First-principles data

Calculations on the gas-phase reaction ScCl2(OH) → ScCl2 + OH with a collision-limit estimate on PBE0-D3(BJ) (remark: not checked against measurements) yield an upper limit of log10 k∞ (k∞ in s⁻¹) at 200 °C of -40.0, an upper limit of log10 k∞ (k∞ in s⁻¹) at 300 °C of -30.0 and an upper limit of log10 k∞ (k∞ in s⁻¹) at 400 °C of -23.0.